When the reaction Al(Cp)* → Al* + (Cp)* on Al/Ir-terminated IrAl(110) is calculated with harmonic transition-state theory on r2SCAN+rVV10//rev-vdW-DF2 (remark: the same calculation in rev-vdW-DF2 missed its lab check on barriers), the log10 of the rate constant of the forward reaction in s⁻¹ at 200 °C is -1.6, the log10 of the rate constant of the forward reaction in s⁻¹ at 300 °C is 0.7, the log10 of the rate constant of the forward reaction in s⁻¹ at 400 °C is 2.4, the log10(k_rev/s⁻¹) at 300 °C, per site at unit coverages is 6.5 and the log10 of the reactive sticking coefficient at 300 °C is 0.0.
When the splitting of surface-bound SiH₂SiH₂ into 2 surface-bound SiH₂ fragments on silicon-terminated NiSi₂(111) is calculated with harmonic transition-state theory on optB88-vdW//rev-vdW-DF2 (remark: the same calculation in rev-vdW-DF2 missed its lab check on barriers), the log10 of the rate constant of the forward reaction in s⁻¹ at 200 °C is 0.5, the log10 of the rate constant of the forward reaction in s⁻¹ at 300 °C is 2.6, the log10 of the rate constant of the forward reaction in s⁻¹ at 400 °C is 4.1 and the log10(k_rev/s⁻¹) at 300 °C, per site at unit coverages is 7.2.